Calculated properties

Task: estimate the DFT (r2SCAN) result for an O atom (bonded to 1 In, 1 Ga and 1 Zn; 2.67 Å from the defect) at an O vacancy (charge +2; the missing O was bonded to 1 In and 2 Ga; nearest metals In at 2.1 Å, Ga at 2.6 Å, Ga at 2.6 Å, In at 3.3 Å and Zn at 3.4 Å) in InGaZnO4 in a low-density amorphous state at 5.53 g/cm³ (remark: such values missed their lab check; a learned potential made the glass).
Answer: ¹⁷O quadrupole coupling constant (C_Q) 5.12 MHz and quadrupolar asymmetry parameter η_Q 0.70